formula  space group  case  theory  remark  result
BiRhSe  P213  holes  r2SCAN + SOC  The undoped crystal's own electrons and holes change the coefficient by 10 μV/K or more up to 10¹⁸ per cm³ at 300 K, up to 10¹⁹ at 600 K and up to 10²⁰ at 900 K, and the second set's often at heavier doping and lower temperature too. Those values hang on the gap, and on giving electrons and holes the same relaxation time. r2SCAN usually makes a gap too narrow. HSE06 gives these bands a gap of 0.54 eV  thermoelectric power (TEP) at 300 K with doping of 1e+18 per cubic centimetre 518 μV K⁻¹; thermoelectric power (TEP) at 300 K with doping of 1e+19 per cubic centimetre 333 μV K⁻¹; thermoelectric power (TEP) at 300 K with doping of 1e+20 per cubic centimetre 154 μV K⁻¹; thermoelectric power (TEP) at 300 K with doping of 1e+21 per cubic centimetre 51 μV K⁻¹
antiperovskite lithium oxybromide  -  hole transport  r2SCAN + SOC  -  thermoelectric power (TEP) at 300 K with doping of 1e+18 per cubic centimetre 686 μV K⁻¹; thermoelectric power (TEP) at 300 K with doping of 1e+19 per cubic centimetre 488 μV K⁻¹; thermoelectric power (TEP) at 300 K with doping of 1e+20 per cubic centimetre 297 μV K⁻¹; thermoelectric power (TEP) at 300 K with doping of 1e+21 per cubic centimetre 134 μV K⁻¹
Zn3In2F8  C2/m  electrons  HSE06 + SOC  -  thermoelectric power (TEP) at 300 K with doping of 1e+18 per cubic centimetre -581 μV K⁻¹; thermoelectric power (TEP) at 300 K with doping of 1e+19 per cubic centimetre -384 μV K⁻¹; thermoelectric power (TEP) at 300 K with doping of 1e+20 per cubic centimetre -199 μV K⁻¹; thermoelectric power (TEP) at 300 K with doping of 1e+21 per cubic centimetre -66 μV K⁻¹
potassium hexafluoroniobate  P42/mcm, No. 132  hole transport  HSE06 + SOC  The holes are so heavy that they may hop rather than move in bands, which the calculation assumes  thermoelectric power (TEP) at 300 K with doping of 1e+18 per cubic centimetre 777 μV K⁻¹; thermoelectric power (TEP) at 300 K with doping of 1e+19 per cubic centimetre 579 μV K⁻¹; thermoelectric power (TEP) at 300 K with doping of 1e+20 per cubic centimetre 382 μV K⁻¹; thermoelectric power (TEP) at 300 K with doping of 1e+21 per cubic centimetre 197 μV K⁻¹
wurtz-stannite HgCu2SiS4  -  mobile electrons  HSE06 + SOC  -  thermoelectric power (TEP) at 300 K with doping of 1e+18 per cubic centimetre -311 μV K⁻¹; thermoelectric power (TEP) at 300 K with doping of 1e+19 per cubic centimetre -136 μV K⁻¹; thermoelectric power (TEP) at 300 K with doping of 1e+20 per cubic centimetre -39 μV K⁻¹
RhAsSe  P213  holes  HSE06 + SOC  -  thermoelectric power (TEP) at 300 K with doping of 1e+18 per cubic centimetre 569 μV K⁻¹; thermoelectric power (TEP) at 300 K with doping of 1e+19 per cubic centimetre 372 μV K⁻¹; thermoelectric power (TEP) at 300 K with doping of 1e+20 per cubic centimetre 187 μV K⁻¹; thermoelectric power (TEP) at 300 K with doping of 1e+21 per cubic centimetre 52 μV K⁻¹
SrBaO2  P4/mmm, No. 123  hole transport  r2SCAN + SOC  -  thermoelectric power (TEP) at 300 K with doping of 1e+18 per cubic centimetre 576 μV K⁻¹; thermoelectric power (TEP) at 300 K with doping of 1e+19 per cubic centimetre 379 μV K⁻¹; thermoelectric power (TEP) at 300 K with doping of 1e+20 per cubic centimetre 197 μV K⁻¹; thermoelectric power (TEP) at 300 K with doping of 1e+21 per cubic centimetre 77 μV K⁻¹
PtSr2TeO6  C2/m, No. 12  mobile electrons  HSE06 + SOC  -  thermoelectric power (TEP) at 300 K with doping of 1e+18 per cubic centimetre -491 μV K⁻¹; thermoelectric power (TEP) at 300 K with doping of 1e+19 per cubic centimetre -300 μV K⁻¹; thermoelectric power (TEP) at 300 K with doping of 1e+20 per cubic centimetre -160 μV K⁻¹; thermoelectric power (TEP) at 300 K with doping of 1e+21 per cubic centimetre -98 μV K⁻¹
ZnCdSeS  P3m1, No. 156  mobile electrons  r2SCAN + SOC  -  thermoelectric power (TEP) at 300 K with doping of 1e+18 per cubic centimetre -248 μV K⁻¹; thermoelectric power (TEP) at 300 K with doping of 1e+19 per cubic centimetre -90 μV K⁻¹; thermoelectric power (TEP) at 300 K with doping of 1e+20 per cubic centimetre -24 μV K⁻¹
B1 dysprosium arsenide  -  hole transport  r2SCAN + SOC  The undoped crystal's own electrons and holes change the coefficient by 10 μV/K or more up to 10²⁰ per cm³ at 300 K, up to 10²¹ at 600 K and up to 10²¹ at 900 K, and the second set's often at heavier doping and lower temperature too. Those values, of which some even have their sign reversed, hang on the overlap, and on giving electrons and holes the same relaxation time. r2SCAN can close a real gap. In the DFT code and without spin-orbit coupling, HSE06 gives these bands no gap  thermoelectric power (TEP) at 300 K with doping of 1e+18 per cubic centimetre -7 μV K⁻¹; thermoelectric power (TEP) at 300 K with doping of 1e+19 per cubic centimetre -7 μV K⁻¹; thermoelectric power (TEP) at 300 K with doping of 1e+20 per cubic centimetre -6 μV K⁻¹; thermoelectric power (TEP) at 300 K with doping of 1e+21 per cubic centimetre 11 μV K⁻¹
GaSc2F9  P-3m1, No. 164  hole transport  r2SCAN + SOC  -  thermoelectric power (TEP) at 300 K with doping of 1e+18 per cubic centimetre 816 μV K⁻¹; thermoelectric power (TEP) at 300 K with doping of 1e+19 per cubic centimetre 618 μV K⁻¹; thermoelectric power (TEP) at 300 K with doping of 1e+20 per cubic centimetre 419 μV K⁻¹; thermoelectric power (TEP) at 300 K with doping of 1e+21 per cubic centimetre 221 μV K⁻¹
Zn3CaO4  Amm2, No. 38  mobile electrons  r2SCAN + SOC  -  thermoelectric power (TEP) at 300 K with doping of 1e+18 per cubic centimetre -320 μV K⁻¹; thermoelectric power (TEP) at 300 K with doping of 1e+19 per cubic centimetre -141 μV K⁻¹; thermoelectric power (TEP) at 300 K with doping of 1e+20 per cubic centimetre -39 μV K⁻¹
Al2AsP  I-42d, No. 122  mobile electrons  HSE06 + SOC  -  thermoelectric power (TEP) at 300 K with doping of 1e+18 per cubic centimetre -454 μV K⁻¹; thermoelectric power (TEP) at 300 K with doping of 1e+19 per cubic centimetre -260 μV K⁻¹; thermoelectric power (TEP) at 300 K with doping of 1e+20 per cubic centimetre -97 μV K⁻¹; thermoelectric power (TEP) at 300 K with doping of 1e+21 per cubic centimetre -24 μV K⁻¹
PtNa2O3  Fddd, No. 70  mobile electrons  r2SCAN + SOC  -  thermoelectric power (TEP) at 300 K with doping of 1e+18 per cubic centimetre -637 μV K⁻¹; thermoelectric power (TEP) at 300 K with doping of 1e+19 per cubic centimetre -440 μV K⁻¹; thermoelectric power (TEP) at 300 K with doping of 1e+20 per cubic centimetre -248 μV K⁻¹; thermoelectric power (TEP) at 300 K with doping of 1e+21 per cubic centimetre -94 μV K⁻¹
AlGaP2  R3m, No. 160  mobile electrons  HSE06 + SOC  -  thermoelectric power (TEP) at 300 K with doping of 1e+18 per cubic centimetre -499 μV K⁻¹; thermoelectric power (TEP) at 300 K with doping of 1e+19 per cubic centimetre -302 μV K⁻¹; thermoelectric power (TEP) at 300 K with doping of 1e+20 per cubic centimetre -121 μV K⁻¹; thermoelectric power (TEP) at 300 K with doping of 1e+21 per cubic centimetre -38 μV K⁻¹
CuAu-ordered copper aluminum disulfide  -  hole transport  r2SCAN + SOC  -  thermoelectric power (TEP) at 300 K with doping of 1e+18 per cubic centimetre 579 μV K⁻¹; thermoelectric power (TEP) at 300 K with doping of 1e+19 per cubic centimetre 383 μV K⁻¹; thermoelectric power (TEP) at 300 K with doping of 1e+20 per cubic centimetre 203 μV K⁻¹; thermoelectric power (TEP) at 300 K with doping of 1e+21 per cubic centimetre 81 μV K⁻¹